DFT results

Task: estimate the r2SCAN result for the Nb-Mn-Co compound Nb$_2$Mn$_3$Co (R-3m, No. 166).
Answer: reflectance at 589 nm 61.96 %, index of refraction n for 589 nm light 3.595, k (589 nm) 4.085, index of refraction n for 193 nm light 1.132 and k (193 nm) 2.749

Task: estimate the PBEsol result for BaV$_4$O$_6$ (barium vanadium oxide) (P4/mmm, No. 123) (remark: doubtful).
Answer: reflectance at 589 nm 49.44 % and k (589 nm) 2.709

Task: estimate the PBEsol result for the Rh-Sn compound RhSn (C2/m, No. 12).
Answer: reflectance at 589 nm 53.63 %, index of refraction n for 589 nm light 3.264, k (589 nm) 3.158, index of refraction n for 193 nm light 1.608 and k (193 nm) 2.571

Task: estimate the TM result for ordered Ru$_3$Al$_2$Si$_{0.5}$Ge$_{0.5}$ (C2/m, No. 12) (+1% uniaxial strain along [100]).
Answer: reflectance at 589 nm 29.49 %, index of refraction n for 589 nm light 2.742, k (589 nm) 1.246, index of refraction n for 193 nm light 2.843 and k (193 nm) 1.530

Q: What does PBEsol give for CaZn2As2 (P4/nmm) (on the lattice of CaCu2As2)?
A: The reflectance at 589 nm is 58.86 %, the index of refraction n for 589 nm light is 2.115, the index of refraction n for 193 nm light is 1.080 and the k (193 nm) is 2.279.

Task: estimate the PBEsol result for the Ta-Co-Ni compound TaCoNi$_2$ (Amm2, No. 38) (+1.5% biaxial strain in the (001) plane).
Answer: reflectance at 589 nm 61.87 %, index of refraction n for 589 nm light 4.778, k (589 nm) 4.090, index of refraction n for 193 nm light 1.154 and k (193 nm) 2.466

Task: estimate the LDA result for HgSe (P63/mmc).
Answer: reflectance at 589 nm 34.07 %, index of refraction n for 589 nm light 3.375, k (589 nm) 1.155, index of refraction n for 193 nm light 1.432 and k (193 nm) 1.665
In the lab, HgSe (F-43m) shows a refractive index of 3.46 (at 589 nm).

Task: estimate the AK13 result for TaAs2 (C2/m) (+1.5% shear strain between [010] and [001]).
Answer: reflectance at 589 nm 47.66 %, index of refraction n for 589 nm light 4.703, k (589 nm) 1.847, index of refraction n for 193 nm light 1.706 and k (193 nm) 2.764

Task: estimate the PBEsol result for the Li-In compound Li$_8$In (I4/mmm, No. 139).
Answer: reflectance at 589 nm 79.60 %, index of refraction n for 589 nm light 0.653, k (589 nm) 3.175, index of refraction n for 193 nm light 0.401 and k (193 nm) 1.086

Task: estimate the r2SCAN result for V$_6$GePb (Pm-3, No. 200) (at 6 GPa).
Answer: reflectance at 589 nm 59.92 %, index of refraction n for 193 nm light 1.933 and k (193 nm) 2.054

Q: What does PBEsol give for ZrNi$_2$P$_2$ (zirconium nickel phosphide) (I4/mmm, No. 139)?
A: The reflectance at 589 nm is 52.18 %, the index of refraction n for 589 nm light is 3.136, the k (589 nm) is 3.021, the index of refraction n for 193 nm light is 2.286 and the k (193 nm) is 2.310.

Q: What does PBEsol give for ZrNiGe$_2$ (zirconium nickel germanide) (P4/nmm, No. 129)?
A: The reflectance at 589 nm is 55.02 %, the index of refraction n for 589 nm light is 3.106, the k (589 nm) is 3.281, the index of refraction n for 193 nm light is 1.655 and the k (193 nm) is 2.440.

Task: estimate the PBEsol result for In$_2$AlP$_3$ (indium aluminum phosphide) (C2/m, No. 12) (+2.25% biaxial strain in the (001) plane).
Answer: reflectance at 589 nm 57.79 %, index of refraction n for 589 nm light 4.256, k (589 nm) 3.564, index of refraction n for 193 nm light 0.847 and k (193 nm) 2.502

Task: estimate the r2SCAN result for Ba3GeO4 (P4/mmm).
Answer: reflectance at 589 nm 19.21 %, index of refraction n for 589 nm light 2.546, k (589 nm) 0.177, index of refraction n for 193 nm light 1.526 and k (193 nm) 1.111

Task: estimate the PBEsol result for In3LaAs2 (P-3m1) (on the lattice of Li3LaAs2).
Answer: reflectance at 589 nm 72.97 %, index of refraction n for 589 nm light 2.558, k (589 nm) 5.020, index of refraction n for 193 nm light 0.811 and k (193 nm) 2.316

Task: estimate the TM result for Hg$_3$S$_2$Se (P6$_3$mc, No. 186) (at 2 GPa).
Answer: reflectance at 589 nm 27.42 %, index of refraction n for 589 nm light 3.048, k (589 nm) 0.642, index of refraction n for 193 nm light 1.956 and k (193 nm) 1.974

Task: estimate the PBEsol result for BaLuCuAlO$_5$ (P4mm, No. 99) (on the lattice of BaLuCuFeO5).
Answer: reflectance at 589 nm 9.773 %, index of refraction n for 589 nm light 1.884, k (589 nm) 0.187, index of refraction n for 193 nm light 2.445 and k (193 nm) 0.712

Q: What does PBEsol give for the W-Cr-Mn compound W$_3$CrMn$_8$ (P3m1, No. 156)?
A: The reflectance at 589 nm is 62.64 %, the index of refraction n for 589 nm light is 3.418, the k (589 nm) is 4.133, the index of refraction n for 193 nm light is 0.987 and the k (193 nm) is 2.692.

Q: What does TASK give for MgZnSiAl2 (I4mm)?
A: The reflectance at 589 nm is 36.14 %, the index of refraction n for 589 nm light is 3.649, the k (589 nm) is 1.115 and the k (193 nm) is 2.490.

Q: What does r2SCAN give for ordered W$_{0.75}$Mo$_{0.25}$O$_3$ (I4mm, No. 107) (remark: doubtful: two programs disagree under PBEsol)?
A: The reflectance at 589 nm is 24.47 %, the index of refraction n for 589 nm light is 2.877 and the k (193 nm) is 0.920.

Q: What does rev-vdW-DF2 give for TiNb$_3$S$_8$ (titanium niobium sulfide) (P-3m1, No. 164)?
A: The reflectance at 589 nm is 32.36 %, the index of refraction n for 589 nm light is 1.941, the k (589 nm) is 1.682, the index of refraction n for 193 nm light is 1.528 and the k (193 nm) is 1.977.

Q: What does WC give for Cu3Au-type TiPt$_3$?
A: The reflectance at 589 nm is 60.91 %, the index of refraction n for 589 nm light is 5.477, the k (589 nm) is 3.753, the index of refraction n for 193 nm light is 1.416 and the k (193 nm) is 1.856.

Q: What does r2SCAN give for the Mg-Ni-Sn compound MgNi$_5$Sn (P4/mmm, No. 123)?
A: The reflectance at 589 nm is 66.48 %, the index of refraction n for 589 nm light is 2.080, the k (589 nm) is 3.916, the index of refraction n for 193 nm light is 0.932 and the k (193 nm) is 1.893.

Q: What does PBEsol give for AgZn5 (Cmmm)?
A: The reflectance at 589 nm is 84.23 %, the index of refraction n for 589 nm light is 1.322, the k (589 nm) is 5.306, the index of refraction n for 193 nm light is 0.485 and the k (193 nm) is 1.803.